Formula & Theory & Remark & Activation energy relative to the separately adsorbed reactants [eV] \\
\hline
elementary reaction TaNBr$_2$* + H* → TaNBr* + HBr* on ε-TaN(10$\bar{1}$1) with N termination & r2SCAN+rVV10//rev-vdW-DF2 & the same calculation in rev-vdW-DF2 missed its lab check; only an estimate, as no saddle converged; the top lies below the separated reactants or products & 2.47 \\
the reaction CHCHCHCHC* + O* → CCHCHCHC* + OH* on Ru(10-11) & rev-vdW-DF2 & this method missed its lab check & 1.31 \\